Simulation summary

With DFT-r2SCAN, we obtain for Hf2S in P63/mmc, #194 a lattice parameter a of 3.382 angstrom, a unit-cell edge length c of 11.74 angstrom, a mass density of 11.11 g cm⁻³ and a mean nearest-neighbour (NN) spacing of 2.627 angstrom. When it is measured, a = 3.37, c = 11.79 Å (anti-2Ha-NbS2 type) and the density is 11 g/cm³ (x-ray).
Calculations on WAlO4 in P21/c, #14 with DFT-PBEsol yield a lattice parameter a of 5.394 angstrom, a b-axis length of 4.519 angstrom, a unit-cell edge length c of 5.474 angstrom, a mass density of 7.524 g cm⁻³, a mean nearest-neighbour (NN) spacing of 1.915 angstrom and a ∠(a, c) of the conventional cell of 114.6 °. In experiments on WAlO4 (C2/m), the density is 7.69 g/cm³ (single crystal).